DFT results

H/Si(111) at a coverage of one H on every top-layer Si atom, etch step (*Si)GeH2Cl + HF(g) → *SiH + GeH2ClF(g) (HF breaking the last Ge-Si back bond), lateral cell size: 1.15 nm²
functional: HSE06-D3(BJ)//r²SCAN+rVV10
remark: its k-points omit Γ, so the gap may be too wide
lowest unoccupied level of the slab (after the step, with any gaseous product gone, relative to vacuum): -3.42 eV